rhombohedral CaBaNH in R-3m, #166; r2SCAN+rVV10; magnetization M: 0.00 μ_B/atom
Sc2TcPd in P4/mmm; DFT-r2SCAN (remark: the magnetic order is undecided); magnetization M: 0.03 μ_B/atom
LaOs2B2 in Fddd; r2SCAN+rVV10; magnetization M: 0.00 μ_B/atom
Ca3N in P63/mcm; DFT-r2SCAN; magnetization M: 0.00 μ_B/atom
hexagonal GaBeZr in P-6m2, #187; DFT-PBEsol; magnetization M: 0.00 μ_B/atom
tetragonal PtYSi in I41md, #109; DFT-r2SCAN; magnetization M: 0.00 μ_B/atom
tetragonal MoSrO4 in P4/nbm, #125; r2SCAN+rVV10; magnetization M: 0.00 μ_B/atom
trigonal GaTl3Ba2 in P3m1, #156; DFT-r2SCAN; magnetization M: 0.00 μ_B/atom
tetragonal MgLi5Si2 in P-4m2, #115; DFT-PBEsol; magnetization M: 0.00 μ_B/atom
rhombohedral PbCa6SBr6Cl6 in R-3, #148; DFT-r2SCAN; magnetization M: 0.00 μ_B/atom
rhombohedral Ti2Sc3N5 in R-3m, #166; DFT-r2SCAN; magnetization M: 0.00 μ_B/atom
antifluorite PtK2Cl6; r2SCAN+rVV10; magnetization M: 0.00 μ_B/atom
trigonal Nb2SnCCl2 in P-3m1, #164; DFT-PBEsol; magnetization M: 0.00 μ_B/atom
cubic sodium tungsten bronze (WNaO3); r2SCAN+rVV10; magnetization M: 0.00 μ_B/atom
tetragonal TiBaO2S in P4mm, #99; DFT-r2SCAN; magnetization M: 0.00 μ_B/atom
cubic GaCsH4 in P213, #198; DFT-r2SCAN; magnetization M: 0.00 μ_B/atom